First-principles data

Q: What does r2SCAN+rVV10 give for a two-dimensional (2D) nanosheet of Ni2TeSe3?
A: The density of states within about 0.4 eV of the Fermi energy is 0.447 states/eV per atom.

Q: What does DFT-LDA give for the neutral Ir vacancy (VIr) (4-fold site) in Cr2Ir3B5 (Imm2) (50-atom cell)?
A: The density of states within about 0.4 eV of the Fermi energy is 0.528 states/eV per atom.

Task: estimate the DFT-LDA result for TiZnGa (P63/mmc).
Answer: density of states within about 0.4 eV of the Fermi energy 0.495 states/eV per atom

Task: estimate the LAK result for a neutral Al antisite on the Rh site (AlRh) in RuRhAl2 (Fm-3m) (32-atom cell) (remark: doubtful).
Answer: density of states within about 0.4 eV of the Fermi energy 0.224 states/eV per atom

Task: estimate the MS1 result for ZrNb4VIr2 (P-4m2).
Answer: density of states within about 0.4 eV of the Fermi energy 0.715 states/eV per atom

Q: What does r2SCAN meta-GGA give for the neutral Ir vacancy (VIr) in Y2IrRh (P4/mmm) (32-atom cell)?
A: The density of states within about 0.4 eV of the Fermi energy is 0.457 states/eV per atom.

Task: estimate the DFT (PBEsol) result for Ga substituting for Al (site 1 of 4) in SrLa3Al8 (P3m1) (1 in 24).
Answer: density of states within about 0.4 eV of the Fermi energy 0.604 states/eV per atom

Q: What does WC give for Mn2Fe2PdNi5 (Pmmm)?
A: The density of states within about 0.4 eV of the Fermi energy is 1.153 states/eV per atom, the spin polarisation of the electronic states near the Fermi level is 8.76 % and the largest on-site spin moment is 2.864 μ_B.

Task: estimate the DFT (PBEsol) result for a B dopant on a C site (BC) in Zr3AlC2 MAX phase (1 in 16).
Answer: density of states within about 0.4 eV of the Fermi energy 0.337 states/eV per atom

Q: What does HISS give for HfTa4Si3 (I4/mcm)?
A: The density of states within about 0.4 eV of the Fermi energy is 0.455 states/eV per atom.

Task: estimate the AM05 result for Ca2Al3Se6 (C2/m).
Answer: density of states within about 0.4 eV of the Fermi energy 0.360 states/eV per atom

Task: estimate the DFT (PBEsol) result for UIr2Ge2 (I4/mmm) (remark: not the ground state).
Answer: density of states within about 0.4 eV of the Fermi energy 1.545 states/eV per atom, spin polarisation of the electronic states near the Fermi level 65.34 % and largest on-site spin moment 1.959 μ_B

Q: What does vdW-DF2 give for the neutral Ba vacancy (VBa) (14-fold site) in Ba5Sb3 (P63/mcm) (32-atom cell)?
A: The density of states within about 0.4 eV of the Fermi energy is 0.335 states/eV per atom.

Q: What does r2SCAN+SOC give for a Sn dopant on a vanadium site (Sn_V) in A15 V3Pd (Pm-3n) (1 in 24)?
A: The density of states within about 0.4 eV of the Fermi energy is 1.160 states/eV per atom.

Q: What does HSE06 hybrid DFT give for Y2Co3Ge (R-3m) (remark: doubtful: the cells may be in different spin or electronic states, so their differences needn't come from the stated change)?
A: The density of states within about 0.4 eV of the Fermi energy is 0.561 states/eV per atom.

Q: What does HISS give for Rh3Pt5 (I4/mmm)?
A: The density of states within about 0.4 eV of the Fermi energy is 1.088 states/eV per atom.

Task: estimate the HSE06 hybrid DFT result for a Hf dopant on an In site (HfIn) in AuIn2 (Fm-3m) (6.25% Hf).
Answer: density of states within about 0.4 eV of the Fermi energy 0.327 states/eV per atom

Task: estimate the r2SCAN+SOC result for a neutral Pd antisite on the Ta site (PdTa) in Ta2PdC (R-3m) (28-atom cell).
Answer: density of states within about 0.4 eV of the Fermi energy 0.497 states/eV per atom

Q: What does DFT (PBEsol) give for PtZn7Ag (Fmm2)?
A: The density of states within about 0.4 eV of the Fermi energy is 0.245 states/eV per atom and the mixing energy relative to PtZn8 and PtAg8 in the I4/mmm structure is -26.18 meV/atom.

Q: What does DFT-LDA give for HgTcF6 (C2/m)?
A: The density of states within about 0.4 eV of the Fermi energy is 0.863 states/eV per atom.

Task: estimate the r2SCAN+rVV10 result for a Fe dopant on a Co site (FeCo) in Co2AlSi2 (P-3m1) (1 in 18).
Answer: density of states within about 0.4 eV of the Fermi energy 0.367 states/eV per atom

Q: What does optB86b-vdW give for a Zn dopant on a Pt site (ZnPt) (site 3 of 4) in MoPt9In2 (P4/mmm) (1 in 18)?
A: The density of states within about 0.4 eV of the Fermi energy is 0.597 states/eV per atom.

Q: What does r2SCAN meta-GGA give for the neutral Co vacancy (VCo) in Co3GaAl3 (R-3m) (28-atom cell)?
A: The density of states within about 0.4 eV of the Fermi energy is 0.402 states/eV per atom, the spin polarisation of the electronic states near the Fermi level is 14.97 %, the total magnetic moment per cell is 2.666 μ_B and the largest on-site spin moment is 0.493 μ_B.

Task: estimate the v2-sregTM result for a neutral Pt antisite on the Mo site (PtMo) (site 4 of 5) in WMo8Pt3 (P2/m) (24-atom cell).
Answer: density of states within about 0.4 eV of the Fermi energy 0.808 states/eV per atom

Q: What does r2SCAN meta-GGA give for a neutral Cu antisite on the Ni site (CuNi) (site 1 of 2) in Ni2CuAl3 (P21/m) (24-atom cell)?
A: The density of states within about 0.4 eV of the Fermi energy is 0.268 states/eV per atom.

Q: What does HSE06+D3(BJ) give for the neutral S vacancy (VS) (site 3 of 4) in TaTi2SnS8 (C2/m) (24-atom cell)?
A: The density of states within about 0.4 eV of the Fermi energy is 0.234 states/eV per atom.

Q: What does r2SCAN meta-GGA give for Hf2TiRu2NiGa2Al (Pm)?
A: The density of states within about 0.4 eV of the Fermi energy is 0.539 states/eV per atom and the mixing energy relative to Ti3Ru2NiGa2Al and Hf3Ru2NiGa2Al in the Amm2 structure is 9.751 meV/atom.

Q: What does GAM give for C substituting for O (next to 5 Hf and 1 Zr) in Hf3ZrO (P1) (1 in 6)?
A: The density of states within about 0.4 eV of the Fermi energy is 0.615 states/eV per atom.

Task: estimate the r2SCAN+SOC result for TaNb2Mo2Si10 (Fmmm).
Answer: density of states within about 0.4 eV of the Fermi energy 0.263 states/eV per atom

Task: estimate the r2SCAN meta-GGA result for a neutral Cr vacancy in CrFe2Ni9 (P4/mmm) (48-atom cell).
Answer: density of states within about 0.4 eV of the Fermi energy 0.695 states/eV per atom, spin polarisation of the electronic states near the Fermi level -17.01 %, total magnetic moment per cell 56.55 μ_B and largest on-site spin moment 3.222 μ_B

Q: What does r2SCAN meta-GGA give for Sr2Ag3AlSn4 (P-4m2)?
A: The density of states within about 0.4 eV of the Fermi energy is 0.256 states/eV per atom.

Task: estimate the OFR2 result for a Mo dopant on a Si site (MoSi) in Co3Si (P63/mmc) (1 in 6) (remark: doubtful: a missing or small moment may come from starting with too little spin, or none).
Answer: density of states within about 0.4 eV of the Fermi energy 1.199 states/eV per atom